When the second transition state in the aqueous cleavage of the Si-H bond of Si(SiH3)3-H (a cluster model of silicon) by F⁻ (6 further explicit waters, etchant at 1 mol/L, associative path; at this point: Si-H breaks and H transfer) is calculated with ωB97M-V/SMD//B3LYP-D4, the Si-H Wiberg bond order (bond to the leaving group) is 0.11, the intrinsic atomic orbital charge on the central Si is 0.50 e and the intrinsic atomic orbital charge on the leaving H is -0.21 e.